First-principles data

β-Si3N4(0001) with 6.0 F and 6.0 NH per nm², surface Si atom (bonded to 3 N, and to C of the adsorbate; 1.2 Å below the adsorbate-free surface's top heavy atom) beside reacted AlMe3 (split into C2H6AlF (with F from the slab, with no bond to the surface) and CH3 (on Si)), 0.67 nm⁻² coverage
functional: r²SCAN+rVV10
remark: other products may be lower
distance from Si to its nearest bonded N neighbour: 1.70 Å
length of the longest silicon–nitrogen bond: 1.74 Å
surface–adsorbate Si–C bond length: 1.87 Å